First-principles data

With DFT (r2SCAN), we obtain for CoFe4B2P (space group I4/mcm) a ⟨q_Bader⟩(Fe) of 0.47 e, a ⟨q_Bader⟩(Co) of 0.16 e, a ⟨q_Bader⟩(B) of -0.57 e and a ⟨q_Bader⟩(P) of -0.91 e.

With DFT (r2SCAN), we obtain for PuLi5Se4 (space group Immm) a ⟨q_Bader⟩(Li) of 0.89 e, a ⟨q_Bader⟩(Pu) of 1.70 e and a ⟨q_Bader⟩(Se) of -1.53 e.

With DFT (r2SCAN), we obtain for Ti2YSi2 (space group I4/mmm) a ⟨q_Bader⟩(Y) of 1.67 e, a ⟨q_Bader⟩(Ti) of 0.96 e and a ⟨q_Bader⟩(Si) of -1.80 e.

With DFT (r2SCAN), we obtain for GaZnRhBa (space group R3m) a ⟨q_Bader⟩(Ba) of 1.19 e, a ⟨q_Bader⟩(Rh) of -1.12 e, a ⟨q_Bader⟩(Zn) of -0.09 e and a ⟨q_Bader⟩(Ga) of 0.02 e.